Computed values

- CsCo2P2 (I4/mmm): HSE06 hybrid DFT ΔHf -0.35 eV per atom
- Mg2HgI4 (R-3m): r2SCAN+rVV10 crystallographic density Dx 5.148 g/cc, average nearest-neighbor distance ⟨dNN⟩ 3.061 Å, lattice parameter a 4.128 Å, lattice parameter c 49.61 Å, average distance from the Mg site to its 6 nearest neighbors 2.915 Å